We ran r2SCAN meta-GGA on tetragonal O6ReW [P4/mmm] (initially P4/mmm) and found that its density of states within about 0.4 eV of the Fermi level is 0.165 states/eV per atom. We ran r2SCAN meta-GGA on hexagonal BaPtSb [P-6m2] (remark: without LO-TO splitting) and found that its top optical phonon is 173 cm-1. When trigonal Mo2SSeTe2 [P3m1] (-1% equibiaxial strain in (0001)) is calculated with DFT-LDA, the volume is 20.4 Å³/atom. We ran DFT (PBEsol) on RuCo3 [R-3m] and found that its lattice constant a is 2.534 Å, its lattice constant c is 24.24 Å, its density is 10.27 g/cm³ and its mean distance to the nearest neighbour is 2.459 Å. We ran DFT (PBEsol) on antiperovskite InNTi3 and found that its lowest optical phonon at the zone centre (negative if imaginary) is 165.7 cm⁻¹. When a freestanding sheet of CdSe (cadmium selenide) is calculated with DFT (PBEsol) (remark: doubtful), the calculated smallest direct gap is 1.599 eV. We ran PET-OMAD-S (machine-learned potential) on monoclinic AgAuPd6Sn4 [C2/m] and found that its volume is 16.9 Å³/atom. We ran MACE-MPA-0 (machine-learned potential) on Cu4ScGa3O8 [P-3m1] (remark: without LO-TO splitting) and found that its top optical phonon is 679 cm-1. When rhombohedral BiInSeTe2 [R3m] is calculated with r2SCAN+rVV10+SOC, the volume is 31.0 Å³/atom. When ReMoS6 [P4/mmm] (at 4 GPa) is calculated with PET-OMat-S (machine-learned potential), the volume is 24.3 Å³/atom. When tetragonal HfNiPb5 [P4/mmm] is calculated with DFT (PBEsol), the calculated band gap is 0.00 eV. When cubic AsBiN2Sr6 [Fm-3m] is calculated with DFT (PBE), the lowest optical phonon at the zone centre (negative if imaginary) is -31.17 cm⁻¹.